First-principles data

Task: estimate the PBEsol on HSE06 geometries result for gallium on a lattice site next to selenium on a lattice site in Si (charge 0, spin 1/2, about C3v symmetry, nucleus: Si with 3 Si at 2.34 Å and 1 Se at 2.49 Å, with the most spin, mean of 3 alike) (remark: probably depends on the cell's size; the isotropic part lacks core polarization).
Answer: isotropic hyperfine constant a(²⁹Si) -16.6 MHz and anisotropic part b of the silicon-29 hyperfine interaction (where A∥ = a + 2b) -9.35 MHz

Task: estimate the HSE06 hybrid DFT result for interstitial iridium in 4H-SiC (4H polytype, charge +2, spin 1/2, about Cs symmetry, nucleus: Si with 4 C at 1.86 to 1.88 Å, 4.03 Å from the atom with the most spin) (remark: this charge is never the stable one; sensitive to the k-mesh; the isotropic part lacks core polarization).
Answer: isotropic hyperfine constant a(²⁹Si) -72.6 MHz and anisotropic part b of the silicon-29 hyperfine interaction (where A∥ = a + 2b) -7.95 MHz